PBEsol run on ScB4N5 (I-4) finished: m_h* (harmonic average over directions) = 1.583 m_0
LDA run on PbH3Cl (Cmc21), at 1 GPa finished: m_h* (harmonic average over directions) = 1.299 m_0
PBEsol run on wurtzite ZnTe (P63mc) finished: m_h* (harmonic average over directions) = 0.225 m_0 [experiment: ZnTe (zincblende, F-43m): hole mass 0.6 m_e]
rev-vdW-DF2 run on lead sulfide PbS (Cmcm), at 6 GPa finished: m_h* (harmonic average over directions) = 0.170 m_0, median energy of optical transitions = 2.944 eV [experiment: PbS (Fm-3m) at ambient pressure: hole mass 0.1 m_e]
PBEsol run on Cu2BaGeS4 (I222) finished: m_h* (harmonic average over directions) = 0.494 m_0
r²SCAN+D3(BJ)+SOC run on C6H3Cl3 (C2/c) finished: m_h* (harmonic average over directions) = 1.976 m_0
LDA run on gallium aluminum nitride GaAlN2 (Cm), -0.8% biaxial strain in the (001) plane finished: m_h* (harmonic average over directions) = 0.604 m_0
MS0 run on lead tin sulfide PbSnS2 (Amm2), -0.5% biaxial strain in the (001) plane (remark: doubtful) finished: m_h* (harmonic average over directions) = 0.198 m_0
WC run on sodium lithium zinc sulfide NaLiZnS2 (P3m1), +1.5% biaxial strain in the (0001) plane finished: m_h* (harmonic average over directions) = 0.679 m_0
LDA run on Al2Mg2S3Te2 (P-3m1) finished: m_h* (harmonic average over directions) = 0.336 m_0
r²SCAN+D3(BJ) run on C2H10N2O5 (P21212), +2.4% biaxial strain in the (100) plane finished: m_h* (harmonic average over directions) = 4.606 m_0, E_strained − E_unstrained = 1.545 meV/atom, half-trace of the in-plane stress tensor (compression negative) = 1.286 GPa
HSE06+D3 run on C34H44 (P-1) (remark: doubtful) finished: m_h* (harmonic average over directions) = 6.714 m_0
vdW-DF-cx run on potassium gallium lead sulfide KGaPbS4 (I-4) finished: m_h* (harmonic average over directions) = 1.325 m_0
r²SCAN+D3(BJ) run on AlIn3P3As (Cm), +2.4% biaxial strain in the (010) plane finished: m_h* (harmonic average over directions) = 0.190 m_0
PBEsol+D3 run on potassium lead fluoride KPbF3 (Pm-3m) finished: m_h* (harmonic average over directions) = 0.313 m_0, shear modulus (VRH average) = 13.04 GPa, Hill-averaged Young's modulus = 36.07 GPa, elastic stiffness c11 = 121.1 GPa, elastic stiffness c12 = 16.62 GPa
v2-sregTM run on SiSe2 (C2221) finished: m_h* (harmonic average over directions) = 2.351 m_0
r²SCAN+D3(BJ) run on Li3PSe4 (Pmn21), -2.4% biaxial strain in the (010) plane (remark: doubtful) finished: m_h* (harmonic average over directions) = 1.378 m_0
TASK run on barium bismuth niobium oxide Ba2BiNbO6 (I4/m) finished: m_h* (harmonic average over directions) = 0.381 m_0
rMGGAC run on Ga2Al4P3Sb3 (P-4m2), -3.6% biaxial strain in the (001) plane (remark: doubtful) finished: m_h* (harmonic average over directions) = 0.274 m_0
r2SCAN run on calcium hafnium titanium oxide Ca2HfTiO6 (I4/m) (remark: doubtful) finished: m_h* (harmonic average over directions) = 0.746 m_0
PBEsol run on magnesium titanium fluoride MgTiF6 (Fm-3m) (remark: doubtful) finished: m_h* (harmonic average over directions) = 3.067 m_0
TASK run on calcium lanthanum oxide CaLa2O4 (Cmcm) (remark: doubtful) finished: m_h* (harmonic average over directions) = 1.239 m_0
PBEsol run on SrZrSe3 (Pnma) (remark: doubtful: the gap is so narrow that the bands may be inverted) finished: m_h* (harmonic average over directions) = 0.500 m_0
r²SCAN+D3(BJ)-ATM run on C2H5N11O2 (P-1) (remark: doubtful) finished: m_h* (harmonic average over directions) = 8.843 m_0